Computed values

Calculations on a R-3 ZnTiO3(10-14)/P-4m2 InGaAs2(100) [zincblende (110)] stack with r²SCAN+rVV10 yield a work of separation of 0.468 J/m², a shortest distance across of 1.88 Å and an interface dipole of 0.214 eV.